clean (110) facet of Ta, reaction MoOCl4 → MoOCl3* + Cl*, surface cell area 1.23 nm², p = 10 Pa by transition-state theory on optB88-vdW//r2SCAN+rVV10 (remark: r2SCAN+rVV10 missed its lab check on sticking probabilities; a lower, reacted state exists; an upper limit; no saddle was found; other bonds change too) -> log10 of the net turnover frequency in s⁻¹ at 150 °C, neglecting competing reactions 4.2, log10 of the net turnover frequency in s⁻¹ at 250 °C, neglecting competing reactions 4.2, log10 of the net turnover frequency in s⁻¹ at 350 °C, neglecting competing reactions 4.1, log10 of the net turnover frequency in s⁻¹ at 450 °C, neglecting competing reactions 4.1
amorphous InGaZnO4 with 6.9 OH per nm², reaction MoO2Cl2 → MoO2Cl* + Cl* at a full inhibitor layer of butanethiol (bound by BuSH + OH* → C4H9S* + H2O; 5.2 per nm²), less one molecule per cell,, 1.16 nm² cell, gas at 10 Pa by transition-state theory on rev-vdW-DF2//r2SCAN+rVV10 (remark: not checked against measurements; from a constrained structure, not a true saddle; one patch of a glass that a learned potential made; the product can fall back, so it assumes a further step that takes 1 s; the slab has a lower form; the top may be a constrained point on the way into the layer; with estimated vibrations) -> log10 of the net turnover frequency in s⁻¹ at 250 °C, neglecting competing reactions -6.4, log10 of the net turnover frequency in s⁻¹ at 400 °C, neglecting competing reactions -7.9, log10 of the net turnover frequency in s⁻¹ at 550 °C, neglecting competing reactions -8.8